Simulation summary

Q: What does r2SCAN on r2SCAN+rVV10 geometries give for a surface Ge atom (bonded to 3 Ge, and to Cl of the adsorbate; 0.5 Å below the adsorbate-free surface's top heavy atom) beside reacted SiH3Cl (split into SiH3 (on Ge) and Cl (on Ge)) on bare Ge(100) slab with p(2×2) dimer buckling (adsorbate coverage of 0.78 per nm²) (remark: other products may be lower)?
A: The ground-state Bader charge of Ge is 0.43 e and the net Bader charge of the core-ionized germanium atom, core-hole charge included is 0.18 e.

Q: What does r2SCAN on r2SCAN+rVV10 geometries give for a surface Ge atom (bonded to 3 Si, and to Zn of the adsorbate; 0.4 Å below the adsorbate-free surface's top heavy atom) beside reacted ZnEt2 (split into C2H5Zn (on Ge) and C2H5 (on Si)) on clean p(2×2)-reconstructed Si0.5Ge0.5(100) surface with asymmetric dimers (adsorbate coverage of 0.82 per nm²) (remark: one random arrangement of the alloy; other products may be lower)?
A: The ground-state Bader charge of Ge is -0.36 e and the net Bader charge of the core-ionized germanium atom, core-hole charge included is -0.93 e.

Task: estimate the r2SCAN meta-GGA result for vacancy-mediated germanium diffusion in molybdenum monocarbide [P-6m2] (on the Mo sublattice, in a pair with one Mo vacancy).
Answer: germanium Bader net charge in the minimum-energy state 1.32 e, Ge magnetic moment in the lowest-energy configuration 0 μ_B, defect relaxation volume in the ground state 2.1 Å^3 and closest Ge-C contact in the lowest-energy structure 1.88 Å